DFT results

r2SCAN+rVV10 gives layered hexagonal (held flat) Al0.67Sc0.33N with compensating vacancies on 2.08% of the cation sites and compensating vacancies on 2.08% of the N sites (stress-free, one quasi-random Al31Sc16N47 cell) (remark: not checked against measurements) an energy above the wurtzite phase of 51.9 meV per formula unit.

r²SCAN predicts that (Zn, Ta) co-doped layered hexagonal AlN with 4.17% Zn and 2.08% Ta on the cation sites, layers held flat (stress-free, Al45Zn2TaN48 SQS supercell, one configuration) (remark: not checked against measurements) has an energy above the wurtzite phase of 218.6 meV per formula unit.

PBEsol predicts that rs-Al0.75Sc0.25N with 8.33 cation% Zn and 8.33 cation% Si (stress-free, Al28Sc12Si4Zn4N48 SQS supercell, one configuration) (remark: the same calculation in r2SCAN+rVV10 missed its lab check) has an energy above the wurtzite phase of 166.6 meV per formula unit.

LDA predicts that cubic rocksalt (B1) ZnO with 41.7% magnesium substitution on the cation sublattice (stress-free, Zn28Mg20O48 SQS supercell, one configuration) (remark: the same calculation in r2SCAN+rVV10 missed its lab check) has an energy above the wurtzite phase of 8.6 meV per formula unit.

PBEsol predicts that layered hexagonal (held flat) GaN with Er on 41.7% of the cation sites (stress-free, one quasi-random Ga28Er20N48 cell) (remark: not checked against measurements) has an energy above the wurtzite phase of 165.7 meV per formula unit.

r²SCAN gives (Ca, Ta) co-doped layered hexagonal GaN with 8.33% Ca and 4.17% Ta on the cation sites, layers held flat (stress-free, Ga42Ca4Ta2N48 SQS supercell, one configuration) (remark: not checked against measurements) an energy above the wurtzite phase of 382.7 meV per formula unit.

PBEsol gives O-doped rock-salt (Fm3̄m) Al0.83Sc0.17N with 12.5% O on the anion sublattice and 4.17% charge-compensating vacancies on the cation sublattice (stress-free, Al38Sc8N42O6 SQS supercell, one configuration) (remark: the same calculation in r2SCAN+rVV10 missed its lab check) an energy above the wurtzite phase of 106.4 meV per formula unit.

r²SCAN predicts that cubic rocksalt (B1) AlN with 37.5% scandium substitution on the cation sublattice (stress-free, Al30Sc18N48 SQS supercell, one configuration) (remark: the same calculation in r2SCAN+rVV10 missed its lab check) has an energy above the wurtzite phase of 120.5 meV per formula unit.

PBEsol predicts that Sc-doped zinc-blende AlN (29.2% of cations replaced) (stress-free, Al34Sc14N48 SQS supercell, one configuration) (remark: not checked against measurements) has an energy above the wurtzite phase of 100.0 meV per formula unit.

HSE06 on r2SCAN+rVV10 geometries gives zinc blende Al0.83Sc0.17N in which O replaces 6.25% of the anions and 2.08% of the cation sites are vacant for charge compensation (stress-free, Al39Sc8N45O3 SQS supercell, one configuration) (remark: not checked against measurements) an energy above the wurtzite phase of 77.4 meV per formula unit.

r2SCAN+rVV10 gives cubic rocksalt (B1) AlN with 50% gallium substitution on the cation sublattice (stress-free, Al24Ga24N48 SQS supercell, one configuration) (remark: this method missed its lab check) an energy above the wurtzite phase of 642.7 meV per formula unit.

PBEsol gives layered hexagonal GaN alloyed with B (25% of the cation sublattice), flat layers imposed (stress-free, Ga36B12N48 SQS supercell, one configuration) (remark: not checked against measurements) an energy above the wurtzite phase of 349.1 meV per formula unit.

HSE06 on r2SCAN+rVV10 geometries predicts that rock salt AlN with Mg on 16.7% of the cation sites and Ta on 8.33% of the cation sites (stress-free, one quasi-random Al36Mg8Ta4N48 cell) (remark: the same calculation in r2SCAN+rVV10 missed its lab check) has an energy above the wurtzite phase of 183.4 meV per formula unit.

LDA gives layered hexagonal (held flat) AlN with Si on 12.5% of the cation sites and compensating vacancies on 4.17% of the cation sites (stress-free, one quasi-random Al40Si6N48 cell) (remark: not checked against measurements) an energy above the wurtzite phase of 180.6 meV per formula unit.

r2SCAN+rVV10 predicts that rs-AlN with 25 cation% Zn and 25 cation% Si (stress-free, Al24Zn12Si12N48 SQS supercell, one configuration) (remark: this method missed its lab check) has an energy above the wurtzite phase of 568.3 meV per formula unit.

r²SCAN gives layered hexagonal Al0.75Sc0.25N alloyed with Lu (8.33% of the cation sublattice), flat layers imposed (stress-free, Al32Sc12Lu4N48 SQS supercell, one configuration) (remark: not checked against measurements) an energy above the wurtzite phase of 118.2 meV per formula unit.

r2SCAN+rVV10 gives boron-doped bulk AlN in the graphite-like hexagonal phase (sheets held planar, 8.33% doping on a cation basis, dopants filling neighboring sheets one by one) (unstrained Al44B4N48 supercell) (remark: not checked against measurements) an energy above the wurtzite phase of 289.1 meV per formula unit.

HSE06 on r2SCAN+rVV10 geometries gives rock salt GaN with Zn on 16.7% of the cation sites and Zr on 16.7% of the cation sites (stress-free, one quasi-random Ga32Zn8Zr8N48 cell) (remark: the same calculation in r2SCAN+rVV10 missed its lab check) an energy above the wurtzite phase of 577.5 meV per formula unit.

PBEsol gives Cd-doped zinc-blende ZnO (16.7% of cations replaced) (stress-free, Zn40Cd8O48 SQS supercell, one configuration) (remark: not checked against measurements) an energy above the wurtzite phase of 14.8 meV per formula unit.

r²SCAN gives (Mg, Hf) co-doped layered hexagonal AlN with 8.33% Mg and 8.33% Hf on the cation sites, layers held flat (stress-free, Al40Mg4Hf4N48 SQS supercell, one configuration) (remark: not checked against measurements) an energy above the wurtzite phase of 155.3 meV per formula unit.

PBEsol gives Lu-doped zinc-blende AlN (8.33% of cations replaced) (stress-free, Al44Lu4N48 SQS supercell, one configuration) (remark: not checked against measurements) an energy above the wurtzite phase of 54.8 meV per formula unit.

PBEsol predicts that AlN in the NaCl (B1) structure with 18.8% zirconium on the metal sites and compensating metal vacancies on 6.25% of them (stress-free, Al36Zr9N48 SQS supercell, one configuration) (remark: the same calculation in r2SCAN+rVV10 missed its lab check) has an energy above the wurtzite phase of 92.3 meV per formula unit.

LDA predicts that sphalerite-type AlN with Li and V occupying 16.7% and 16.7% of the cation sublattice, respectively (stress-free, Al32Li8V8N48 SQS supercell, one configuration) (remark: not checked against measurements; a structure wasn't relaxed in its final electronic state; a structure has almost no gap, so the k-mesh may be too coarse; an electronic state is unsure; sensitive to the k-mesh or electronic state) has an energy above the wurtzite phase of 15.6 meV per formula unit.

LDA gives hexagonal GaN (layered, basal planes fixed flat) with 6.25% Be cation-site occupancy and a compensating N-site vacancy fraction of 2.08% (stress-free, Ga45Be3N47 SQS supercell, one configuration) (remark: not checked against measurements) an energy above the wurtzite phase of 441.9 meV per formula unit.